DFT results

Q: What does HSE give for HfSe (I41md)?
A: The computed band-gap energy is 0.17 eV.

Task: estimate the HSE result for a neutral Pd vacancy (site 3 of 5) in NbFePd₁₄ (P4/mmm) (32-atom cell, from the pure elements) (remark: doubtful: it includes the strain energy of another functional's geometry).
Answer: E_form 1.66 eV

Q: What does GGA-PBEsol give for a neutral Cu vacancy (next to 2 Cu and 8 Zn) in MgCu3Zn9 (P-1) (26-atom cell)?
A: The density of electronic states g(E) within roughly 0.4 eV on either side of the Fermi level is 0.262 states/eV per atom.

Q: What does optB88-vdW give for TiAl₃ (titanium trialuminide) (I4/mmm)?
A: The density of electronic states g(E) within roughly 0.4 eV on either side of the Fermi level is 0.389 states/eV per atom.

Task: estimate the r²SCAN result for Ni₄CoAu₂In₃ (Pm).
Answer: density 10.59 g cm⁻³, average nearest-neighbor distance ⟨d_NN⟩ 2.538 angstrom, unit-cell parameter a 5.133 angstrom, cell parameter along the b axis 4.074 angstrom, c lattice constant 7.766 angstrom and conventional unit cell angle β 94.91 degrees

Task: estimate the r²SCAN result for a Ga substitutional on Cu in delafossite LaCuO₂ (1 in 8).
Answer: unit-cell parameter a 3.852 angstrom, c lattice constant 16.79 angstrom, average bond length at the dopant site (2 nearest neighbors) 1.895 angstrom and ΔV/V (per-atom volumes) -0.723 %

Q: What does HSE give for a neutral In vacancy in Sc₂InN₃ (Pmmm) (24-atom cell, from the pure elements) (remark: doubtful: it includes the strain energy of another functional's geometry)?
A: The E_form is 5.77 eV.

Q: What does HSE give for a (112̄0)-oriented KLiTlSb surface (R3m) (4.7 Å film)?
A: The computed direct band gap is 1.342 eV.

Task: estimate the GGA-PBEsol result for Sc₂AgSi₂ (P4/mbm).
Answer: density of electronic states g(E) within roughly 0.4 eV on either side of the Fermi level 0.492 states/eV per atom

Task: estimate the r²SCAN result for a Br substitutional on O in 2H-barium nickel trioxide (P6₃/mmc) (5.56% Br).
Answer: net spin magnetisation per cell 1 Bohr magnetons and largest atomic spin magnetic moment 0.424 Bohr magnetons

Q: What does GGA-PBEsol give for a Mn substitutional on Co in Ir₂Co (C2/m) (16.7% Mn)?
A: The density of electronic states g(E) within roughly 0.4 eV on either side of the Fermi level is 1.227 states/eV per atom, the spin polarization near the Fermi level is 2.65 %, the net spin magnetisation per cell is 8.716 Bohr magnetons and the largest atomic spin magnetic moment is 2.067 Bohr magnetons.

Q: What does HSEsol give for Ag₄CuAl₃ (P2/m)?
A: The computed band-gap energy is 0.00 eV.

Q: What does MACE-MPA-0+D3(BJ) (machine-learned potential) give for Y2AlGaO6 (P21/c)?
A: The volume per atom is 10.7 Å³ per atom.

Q: What does HSE give for neutral Cu at an interstitial site in Mn₂GeI₆ (P3̄1m) (27-atom cell, from the pure elements) (remark: not the ground state; doubtful: it includes the strain energy of another functional's geometry)?
A: The E_form is 2.22 eV.

Q: What does MS-B86bl give for a (100)-oriented BaIn₂Ga₂ surface (I4/mmm) (7.1 Å film) (remark: doubtful: it includes the strain energy of another functional's geometry)?
A: The surface energy σ is 0.60 J/m².

Task: estimate the r²SCAN result for a (100)-oriented Nb₂Co₂In surface (P4/mbm) (7.0 Å film).
Answer: density of electronic states g(E) within roughly 0.2 eV on either side of the Fermi level 0.867 states/eV per atom

Q: What does HSE give for a (112̄0)-oriented YScCS surface (R3m) (5.3 Å film)?
A: The computed band-gap energy is 0.87 eV.

Q: What does WC give for the (110) surface of SrCaSn (F-43m) (16.3 Å film)?
A: The IP is 3.26 eV.

Q: What does HSE06+D3 give for a two-dimensional crystal of ordered In₀.₅Al₀.₅Cl₃ (C2) (1 layer)?
A: The electron affinity is 3.47 eV.

Task: estimate the r²SCAN result for the (001) surface plane of CoGe (cobalt monogermanide) (Pnma) (9.1 Å film).
Answer: surface energy σ 1.99 J/m²

Task: estimate the r²SCAN+SOC result for GaAl₂PSb₂ (Imm2).
Answer: electron band mass 0.20 m_e

Q: What does HSE give for a (101̄0)-oriented NaLi₂LaP₂ surface (P3̄m1) (11.1 Å film)?
A: The computed direct band gap is 1.361 eV.

Q: What does HISS give for a (112̄0)-oriented TlGeSbBr₆ surface (P312) (7.1 Å film)?
A: The electron affinity is 3.36 eV.

Task: estimate the GGA-PBEsol result for a (112̄0)-oriented CsPo surface (P6₃/mmc) (9.3 Å film).
Answer: surface energy σ 0.22 J/m²